Computed values

a-SiO2/β-Ga2O3(-201), O atom (bonded to 1 Si at 1.59 Å and 1 Ga at 1.81 Å with an angle of 137°; 3.1 Å from the defect's centre; 1.1 Å into the amorphous SiO2 from the interface) at interstitial H (charge -1; 1.1 Å into the β-Ga2O3 from the interface) in a stack
functional: HSE06 ΔSCF
remark: atoms' shifts narrowly missed their lab check; one small model of the interface; includes a wider rearrangement of the stack; a lower structure may be missing; includes this model's interface dipole
core-level O 1s binding-energy shift relative to the mean line inside the β-Ga2O3 without the defect: -0.61 eV

HfO2/SiO2/strained-Si0.75Ge0.25(001) stack (Si in-plane lattice parameter), O atom (bonded to 2 Si at 1.60 to 1.62 Å with an angle of 163°; 3.5 Å from the defect's centre; 2.6 Å into the amorphous SiO2 from the Si0.75Ge0.25/SiO2 interface at the channel's lower face) at a Si dangling bond (backed by two Ge and one Si) with P in place of the Si (charge 0; 0.5 Å into the Si0.75Ge0.25 from the Si0.75Ge0.25/SiO2 interface at the channel's lower face) in a stack
functional: r2SCAN ΔSCF on HSE06 geometries
remark: atoms' shifts narrowly missed their lab check; one small model of the interface; the alloy is an ordered stand-in
O 1s BE shift vs. the same atom without the defect: -0.15 eV

a-HfO2 on monolayer WS2, O atom (bonded to 2 Hf at 1.92 to 1.98 Å with an angle of 116°; 2.4 Å from the defect's centre; 1.2 Å into the amorphous HfO2 from the interface) at an O vacancy (charge +1; spin moment 1 μB; 3.2 Å into the amorphous HfO2 from the interface) in a stack
functional: PBEsol ΔSCF on HSE06+D3(BJ) geometries
remark: atoms' shifts narrowly missed their lab check; one small model of the interface; the mean of any spin-split line
O 1s BE shift vs. the same atom without the defect: 0.52 eV

a-ZrO2 on a-Al2O3, O atom (bonded to 1 H at 0.97 Å and 3 Zr at 2.17 to 2.66 Å; bonded to the added H; 2.0 Å into the amorphous ZrO2 from the interface) at interstitial H (charge +1; 2.4 Å into the amorphous ZrO2 from the interface) in a stack
functional: PBEsol ΔSCF on HSE06 geometries
remark: atoms' shifts narrowly missed their lab check; one small model of the interface
O 1s BE shift vs. the same atom without the defect: 1.81 eV
initial-state part of the defect-induced O 1s BE shift (same atom, with vs. without the defect): 1.08 eV
final-state contribution to the O 1s core-level shift relative to the same atom without the defect: 0.73 eV

am-Ga2O3, O atom (neighbours Ga at 1.87 Å (which has 4 O), Ga at 1.93 Å (6 O), Ga at 1.94 Å (3 O); 2.72 Å from the defect) at an O vacancy with one H 3.0 Å away (charge -1; as H on metal; the missing O was bonded to 3 Ga; the metals nearest to the vacant site are Ga at 1.5 Å, Ga at 1.8 Å, Ga at 2.3 Å, Ga at 3.2 Å and Ga at 3.5 Å)
functional: r2SCAN ΔSCF
remark: not checked against measurements; a learned potential made the glass; metals trap two of the electrons; without the cell's charged background, about 0.2 eV higher per unit of positive charge
O 1s core-level binding energy shift relative to the O average in the defect-free film: -0.15 eV

Al2O3/cation-terminated In0.5Ga0.5As(001), O atom (bonded to 2 Al at 1.74 Å and 1 In at 2.17 Å; 3.9 Å from the defect's centre; 1.3 Å into the amorphous Al2O3 from the interface) at a Ga dangling bond (backed by two As and one O) with added Cl (charge 0; 0.1 Å into the In0.5Ga0.5As from the interface) in a stack
functional: HSE06 ΔSCF
remark: atoms' shifts narrowly missed their lab check; one small model of the interface; the alloy is an ordered stand-in
O 1s BE shift vs. the same atom without the defect: -0.16 eV

a-Al2O3 on a-In3GaZn2O8, O atom (bonded to 1 H at 1.00 Å and 3 In at 2.23 to 2.33 Å; bonded to the added H; 5.8 Å into the amorphous In3GaZn2O8 from the interface) at an O vacancy with added 2 H (charge +4; 6.8 Å into the amorphous In3GaZn2O8 from the interface) in a stack
functional: r2SCAN ΔSCF on HSE06 geometries
remark: atoms' shifts narrowly missed their lab check; one small model of the interface; includes a wider rearrangement of the stack; an unsure alignment; the passivant doesn't stay bonded at the defect; the defect has rebonded away from its first site
O 1s chemical shift from the average binding energy in the bulk-like region of the amorphous In3GaZn2O8 in the absence of the defect: 1.70 eV

amorphous InGaZnO_x (In/Ga/Zn molar ratio 1/4/1), O atom (neighbours Ga at 1.81 Å (which has 4 O), Zn at 1.93 Å (4 O), Ga at 2.02 Å (4 O); 2.62 Å from the defect) at interstitial H (charge -1; as H on metal; nearest metals Ga at 1.6 Å, Zn at 2.7 Å, Ga at 3.1 Å, Ga at 3.2 Å and Zn at 3.3 Å)
functional: HSE06 ΔSCF on r2SCAN geometries
remark: not checked against measurements; a learned potential made the glass; usually not the lowest form at this charge; without the cell's charged background, about 0.2 eV higher per unit of positive charge
O 1s core-level binding energy shift relative to the O average in the defect-free film: -0.54 eV